Computed values

Formula; Symmetry; Method; Result; experiment
MgPd6SnB; P4/nmm; r2SCAN; "D_calc 9.81 g/cm3; energy relative to the most stable decomposition products -9 meV/atom; cohesive energy Ec 4.50 eV atom⁻¹; density of states at the Fermi energy 0.35 per eV per atom"; -
CaCuH3; Pm-3m; r2SCAN; "D_calc 3.82 g/cm3; cohesive energy Ec 2.96 eV atom⁻¹; density of states at the Fermi energy 0.035 per eV per atom"; -
Cs2K2ZnSb2; R-3m; r2SCAN+rVV10; "D_calc 3.37 g/cm3; energy relative to the most stable decomposition products 4 meV/atom; cohesive energy Ec 2.08 eV atom⁻¹"; -
PbRu(CN)4; P21; r2SCAN+rVV10; "D_calc 3.44 g/cm3; energy relative to the most stable decomposition products 251 meV/atom; cohesive energy Ec 5.75 eV atom⁻¹"; -
BrI₃Tl₂; #107; r2SCAN+rVV10; "D_calc 6.01 g/cm3; energy relative to the most stable decomposition products 31 meV/atom; cohesive energy Ec 2.30 eV atom⁻¹"; -
CaHISe; #12; r2SCAN+rVV10; "D_calc 3.55 g/cm3; cohesive energy Ec 3.42 eV atom⁻¹"; -
GaPBr4Cl4; I-4; r2SCAN+rVV10; "D_calc 2.98 g/cm3; cohesive energy Ec 2.63 eV atom⁻¹"; -
NaAuAs2I8; C2; r2SCAN; "D_calc 4.79 g/cm3; energy relative to the most stable decomposition products 37 meV/atom; cohesive energy Ec 2.06 eV atom⁻¹"; -
BC₂N; #25; r2SCAN; "D_calc 3.46 g/cm3; energy relative to the most stable decomposition products 542 meV/atom; cohesive energy Ec 6.70 eV atom⁻¹"; -
B₁₂Lu; #225; r2SCAN; "D_calc 4.91 g/cm3; energy relative to the most stable decomposition products -28 meV/atom; cohesive energy Ec 6.31 eV atom⁻¹; density of states at the Fermi energy 0.07 per eV per atom"; density 4.868 g/cm³ (UB12 type, powder, X-ray density)
CsCuLa₂Se₃Te; #63; r2SCAN; "D_calc 5.41 g/cm3; energy relative to the most stable decomposition products -2 meV/atom; cohesive energy Ec 4.55 eV atom⁻¹"; -
B₂CaO₆Zr; #167; r2SCAN+rVV10; "D_calc 3.64 g/cm3; energy relative to the most stable decomposition products 28 meV/atom; cohesive energy Ec 6.98 eV atom⁻¹"; -
NbSbTi₂; #40; r2SCAN; "D_calc 7.16 g/cm3; energy relative to the most stable decomposition products 5 meV/atom; cohesive energy Ec 5.00 eV atom⁻¹; density of states at the Fermi energy 0.81 per eV per atom"; -
AuLiTe; #186; r2SCAN+rVV10; "D_calc 8.36 g/cm3; energy relative to the most stable decomposition products 81 meV/atom; cohesive energy Ec 3.18 eV atom⁻¹; density of states at the Fermi energy 0.01 per eV per atom"; -
SnAsTe; P-3m1; vdW-DF3-opt2; "D_calc 6.21 g/cm3; energy relative to the most stable decomposition products 67 meV/atom; density of states at the Fermi energy 0.07 per eV per atom"; -
CsK2As7P4; P1; r2SCAN; "D_calc 3.20 g/cm3; energy relative to the most stable decomposition products 43 meV/atom; cohesive energy Ec 2.91 eV atom⁻¹"; -
Br₂Li₅N; #123; r2SCAN+rVV10; "D_calc 2.18 g/cm3; energy relative to the most stable decomposition products 149 meV/atom; cohesive energy Ec 2.95 eV atom⁻¹"; -
Be₄HfZn; #187; PBE; "D_calc 6.86 g/cm3; energy relative to the most stable decomposition products 89 meV/atom; cohesive energy Ec 3.87 eV atom⁻¹; density of states at the Fermi energy 0.28 per eV per atom"; -
HBO2; C2; r2SCAN+D4; "D_calc 2.66 g/cm3; energy relative to the most stable decomposition products 42 meV/atom"; HBO2 (metaborite, P-43n): density 2.47 g/cm³ (measured specific gravity)
NbSe₂Sn; #194; r2SCAN+rVV10; "D_calc 6.58 g/cm3; energy relative to the most stable decomposition products 4 meV/atom; cohesive energy Ec 4.69 eV atom⁻¹; density of states at the Fermi energy 0.27 per eV per atom"; -
In₃La; #221; r2SCAN; "D_calc 7.41 g/cm3; cohesive energy Ec 3.37 eV atom⁻¹; density of states at the Fermi energy 0.576 per eV per atom"; -
Ag₂PbS₄Si; #40; r2SCAN; "D_calc 5.45 g/cm3; energy relative to the most stable decomposition products 0 meV/atom; cohesive energy Ec 3.66 eV atom⁻¹"; -
LuTe; #187; r2SCAN; "D_calc 9.09 g/cm3; cohesive energy Ec 4.60 eV atom⁻¹; density of states at the Fermi energy 0.382 per eV per atom"; -
K2Pd2In; P4/nmm; r2SCAN; "D_calc 3.36 g/cm3; energy relative to the most stable decomposition products 60 meV/atom; cohesive energy Ec 2.74 eV atom⁻¹; density of states at the Fermi energy 0.50 per eV per atom"; -